{"formula": "Sn3Ge5C2", "sg": "Imm2, #44", "case": "(010) surface plane, 7.7 Å film", "xc": "DFT-HSE06", "DOS near EF (about ±0.2 eV) [states/eV per atom]": 0.241}
{"formula": "RuGeSi", "sg": "P4/nmm, #129", "case": "(001) surface plane, 16.1 Å film", "xc": "r²SCAN+SOC", "DOS near EF (about ±0.2 eV) [states/eV per atom]": 0.377}
{"formula": "calcium platinum germanide (CaPtGe)", "sg": "P-62m, #189", "case": "(10-10) surface plane, 12.1 Å film", "xc": "rev-vdW-DF2", "DOS near EF (about ±0.2 eV) [states/eV per atom]": 0.461}
{"formula": "Ta-Ni compound TaNi", "sg": "P4/nmm, #129", "case": "(001) surface plane, 11.5 Å film", "xc": "DFT-r2SCAN", "DOS near EF (about ±0.2 eV) [states/eV per atom]": 0.774}
{"formula": "zirconium vanadium antimonide (ZrVSb)", "sg": "I4/mmm, #139", "xc": "r²SCAN-L", "DOS near EF (about ±0.2 eV) [states/eV per atom]": 0.612}
{"formula": "La-Pd-Sn compound La3Pd2Sn4", "sg": "C2/m, #12", "case": "(010) surface plane, 4.7 Å film", "xc": "DFT-PBEsol", "DOS near EF (about ±0.2 eV) [states/eV per atom]": 0.609}
{"formula": "Cu2Al", "case": "(001) film, about 11 Å thick, with In for the outermost Al", "xc": "DFT-PBEsol", "DOS near EF (about ±0.2 eV) [states/eV per atom]": 0.354}
{"formula": "Fe-Ir-Al compound Fe2IrAl3", "sg": "P4/mmm, #123", "xc": "HSE03", "DOS near EF (about ±0.2 eV) [states/eV per atom]": 0.192, "spin polarization near the Fermi level [%]": -8.46, "max. atomic spin moment ms [Bohr magnetons]": 2.508}
{"formula": "Y-Ru-Ni compound Y5Ru4Ni", "sg": "P4/mmm, #123", "case": "(101) surface plane, 13.2 Å film", "xc": "r²SCAN+rVV10", "DOS near EF (about ±0.2 eV) [states/eV per atom]": 0.626}
{"formula": "V-Pt-Pd compound VPt2Pd6", "sg": "Fmmm, #69", "case": "(100) surface plane, 3.8 Å film", "xc": "DFT-HSE06", "remark": "doubtful", "DOS near EF (about ±0.2 eV) [states/eV per atom]": 0.321}
{"formula": "Au-Ag-In compound AuAg2In", "sg": "I4/mmm, #139", "case": "(100) surface plane, 4.1 Å film", "xc": "DFT-PBEsol", "remark": "doubtful", "DOS near EF (about ±0.2 eV) [states/eV per atom]": 0.256}
{"formula": "Nb-Mo-Al compound NbMoAl6", "sg": "C2/m, #12", "case": "(010) surface plane, 3.9 Å film", "xc": "DFT-HSE06", "DOS near EF (about ±0.2 eV) [states/eV per atom]": 0.321, "spin polarization near the Fermi level [%]": 1.85, "max. atomic spin moment ms [Bohr magnetons]": 0.073}
{"formula": "Au-Ga compound AuGa", "case": "(10-10)-cut slab, about 10 Å thick, with Pb for the outermost Ga", "xc": "DFT-PBEsol", "remark": "doubtful", "DOS near EF (about ±0.2 eV) [states/eV per atom]": 0.388}
{"formula": "Ta-Mo compound Ta3Mo8", "sg": "C2/m, #12", "case": "(110) surface plane, 8.3 Å film", "xc": "r²SCAN+rVV10", "DOS near EF (about ±0.2 eV) [states/eV per atom]": 0.731}
{"formula": "Pd-Au-Ag compound PdAu4Ag3", "case": "(100)-cut slab, about 10 Å thick ({110} on the underlying tetragonal axes), with Cd for the outermost Ag", "xc": "optB88-vdW", "remark": "doubtful", "DOS near EF (about ±0.2 eV) [states/eV per atom]": 0.283}
{"formula": "Ti-Cu-Al compound Ti3Cu2Al4", "sg": "C2/m, #12", "case": "(001) surface plane, 13.5 Å film", "xc": "DFT (LDA)", "DOS near EF (about ±0.2 eV) [states/eV per atom]": 0.597}